With MACE-MPA-0 (machine-learned potential), we obtain for a sheet of Sr3CaCd4Br16 an E_mix (reference: CaCdBr4 and SrCdBr4 sheets of the same type) of 1.171 meV atom⁻¹.